{"formula": "FeRhCoGa", "sg": "No. 216", "xc": "PBEsol+DMFT", "maximum long-time d-shell magnetic moment in the paramagnetic phase [μ_B]": 2.808, "instantaneous d-shell moment (maximum over sites) [μ_B]": 2.965}
{"formula": "Ca₂CuGe₂", "sg": "No. 12", "xc": "SOGGA", "calculated electronic band gap [eV]": 0.0}
{"formula": "Y₂Pd₆P₃", "sg": "No. 157", "case": "neutral Y-on-Pd antisite defect (3-fold site), 33-site supercell", "xc": "WC", "electronic DOS in a window of about ±0.4 eV centered on the Fermi energy [states/eV per atom]": 0.441}
{"formula": "VWGeSi₃", "sg": "No. 99", "xc": "PBEsol+DMFT", "maximum long-time d-shell magnetic moment in the paramagnetic phase [μ_B]": 0.166, "instantaneous d-shell moment (maximum over sites) [μ_B]": 1.818, "quasiparticle mass renormalisation": 1.127}
{"formula": "delafossite PdCoO2", "sg": "R-3m", "case": "(11-20) surface, 8.4 Å film", "xc": "LDA", "magnetization M [Bohr magnetons per atom]": 0.1}
{"formula": "antifluorite lithium oxide", "case": "Ag substituting for Li, 1/32 substitution", "xc": "HSE06", "remark": "doubtful: it includes the strain energy of another functional's geometry", "ΔE_sub [eV]": 4.2}
{"formula": "La₂Rh₄ZnGa₃", "sg": "No. 115", "case": "neutral vacant Rh site (site 2 of 3), 30-site supercell", "xc": "PBEsol", "electronic DOS in a window of about ±0.4 eV centered on the Fermi energy [states/eV per atom]": 0.563}
{"formula": "CoVO₄", "sg": "No. 12", "xc": "r2SCAN", "remark": "doubtful", "average electron effective mass [m_0]": 1.45}